Task: estimate the DFT-r2SCAN result for a neutral missing magnesium atom in Mg3Zr4 in P6_3/m (28-atom simulation cell).
Answer: average displacement of first-nearest-neighbor atoms away from the defect site -0.004 Å and maximum host-atom displacement Δr_max 0.053 Å